[DFT (PBEsol)] Ir₂Sb (space group Fm-3m, #225): K_0 = 220 GPa